crystal, symmetry, theory, formation enthalpy [eV/atom]
Sc3SbTe2, No. 71, r2SCAN+rVV10, -1.3